- Sn₂Pb₃Se₆ in C2: DFT (r2SCAN) V/N 30.3 Å³/atom
- GaBAl4N6 in Cm: DFT (PBEsol) average electron effective mass 0.38 m_e
- TaNbBi₂ in Pmm2: DFT (r2SCAN) lattice constant a 3.817 Å, b-axis length 3.818 Å, c-axis length 12.59 Å, mass density 12.52 g/cm3, mean NN distance 2.870 Å, shortest Nb–X distance (X in the first shell) 2.873 Å
- PbMg4Se5 in Imm2: HLE17 average electron effective mass 0.97 m_e
- PbCd₄SeTe₄ in R3m: DFT (PBEsol) average electron effective mass 0.28 m_e
- ScPt2 in I4/mmm: DFT (PBEsol) softest optical mode frequency at q = 0 (negative if unstable) 59.76 1/cm
- Cu₂GaGe₃ in P4̄m2: MACE-MPA-0 (machine-learned potential) formation energy per atom 0.07 eV per atom
- CdSiN₂ in I4̄2d, at 5 GPa: vdW-DF V/N 12.2 Å³/atom